Simulation summary

TaRhNi<sub>2</sub> (space group No. 123) by PBEsol -> heat of formation -0.5 eV atom⁻¹
ZnGa2SiAs4 (space group I-42m), +2% biaxial strain in the (100) plane by PET-OMAD-S (machine-learned potential) (remark: without LO-TO splitting) -> highest phonon wavenumber at q = 0 (without LO–TO splitting) 365 cm-1
Mg<sub>2</sub>CdZnO<sub>4</sub> (space group No. 115) by r²SCAN -> heat of formation -2.1 eV atom⁻¹
GST124 (space group No. 160), +1% (0001) biaxial strain by r²SCAN+rVV10 -> energy difference ΔE with respect to the unstrained lattice 1.585 meV per atom, half-trace of the in-plane stress tensor (compression negative) 0.796 GPa
MgCdZnTe<sub>3</sub> (space group No. 8) by HSE06 -> heat of formation -0.7 eV atom⁻¹
MgSnF6 (space group P312) by DD-RSH-CAM -> calculated energy gap 12.2 eV
TiNbZr<sub>4</sub>Zn<sub>6</sub> (space group No. 139) by HSE06 -> heat of formation -0.2 eV atom⁻¹
ZrP<sub>2</sub>O<sub>6</sub>F<sub>2</sub> (space group No. 164), +2% (0001) biaxial strain by SevenNet-0+D3(BJ) (machine-learned potential) -> min. optical phonon freq. at Γ (imag. as negative) 52.94 cm-1
BaY2O4 (space group Fd-3m) by PBEsol -> calculated energy gap 3.3 eV
Pt3ZnGa2 (space group P4/mmm) by HSE06 -> incompressibility 188 GPa
CsLuO<sub>2</sub> (space group No. 166) by r²SCAN -> conduction-band effective mass 0.45 m₀
Ag<sub>2</sub>GaBTeSe<sub>3</sub> (space group No. 1) by optB88-vdW (remark: doubtful: it includes the strain energy of another functional's geometry) -> excess enthalpy over a mechanical mixture of I-4 Ag<sub>2</sub>GaBSe<sub>4</sub> and I-4 Ag<sub>2</sub>GaBTe<sub>4</sub> 5.179 meV per atom